PF3 on Ru/Si-terminated RuSi(110) (CsCl type) with 14.4 Si/nm² precoverage, supercell area of 0.97 nm² / rev-vdW-DF2 (remark: an adsorbed state may be short-lived) / longest F-P bond length in the adsorbate: 1.60 Å